Calculated properties

hexagonal BiNa3 (P63/mmc) | PET-OMat-S (machine-learned potential) | elastic modulus C44: 6.29 GPa | ν_H: 0.257 | longitudinal sound velocity v_l (polycrystalline): 2.850 km/s | transverse wave speed c_T in a polycrystalline solid: 1.630 km/s | θ_D from elastic constants: 170.0 K
tetragonal intermetallic RuCoPtAl3 (P4mm) | PET-OMat-S (machine-learned potential) | elastic modulus C44: 102.1 GPa
CoNi4Si10 (I4/mmm) | PET-OMat-S (machine-learned potential) | elastic modulus C44: 56.82 GPa | ν_H: 0.360 | longitudinal sound velocity v_l (polycrystalline): 6.484 km/s | transverse wave speed c_T in a polycrystalline solid: 3.031 km/s | θ_D from elastic constants: 430.5 K
trigonal SnSi3C2Ge2 (P3m1) | MACE-MPA-0 (machine-learned potential) | elastic modulus C44: 2.77 GPa
YSc2N3 (P-3m1) | PET-MAD-S 1.6 (machine-learned potential) | elastic modulus C44: 146.3 GPa | ν_H: 0.171 | longitudinal sound velocity v_l (polycrystalline): 8.579 km/s | transverse wave speed c_T in a polycrystalline solid: 5.402 km/s | θ_D from elastic constants: 765.0 K
rhombohedral Sn2Te3Se (R-3m) | r2SCAN meta-GGA | elastic modulus C44: 11.93 GPa | ν_H: 0.314 | longitudinal sound velocity v_l (polycrystalline): 2.682 km/s | transverse wave speed c_T in a polycrystalline solid: 1.398 km/s | θ_D from elastic constants: 146.1 K
InAgO (P4/mmm) | DFT (PBE) | elastic modulus C44: 5.01 GPa
hcp Ni (P63/mmc) | EAM (force field) | elastic modulus C44: 55.40 GPa | ν_H: 0.297 | longitudinal sound velocity v_l (polycrystalline): 5.357 km/s | transverse wave speed c_T in a polycrystalline solid: 2.876 km/s | θ_D from elastic constants: 430.0 K [measured: Ni (Fm-3m): longitudinal speed of sound 5600 m/s (298 K), transverse speed of sound 3 km/s (approximate); Ni (fcc, Fm-3m): Poisson's ratio 0.31; Ni (phase not stated): Debye temperature 450 K (low-temperature limit, approximate)]
rhombohedral KYF4 (potassium yttrium fluoride) (R-3m) | PET-MAD-S 1.6 (machine-learned potential) | elastic modulus C44: 28.56 GPa
Th2Fe17 (R-3m) | MACE-MPA-0 (machine-learned potential) | elastic modulus C44: 57.55 GPa | ν_H: 0.313 | longitudinal sound velocity v_l (polycrystalline): 4.649 km/s | transverse wave speed c_T in a polycrystalline solid: 2.425 km/s | θ_D from elastic constants: 336.0 K
tetragonal TiSi5N8 (I-4) | PET-OMat-S+D3(BJ) (machine-learned potential) | elastic modulus C44: 151.2 GPa
trigonal GeSi5 (P3m1) | PET-OMAD-S (machine-learned potential) | elastic modulus C44: 43.69 GPa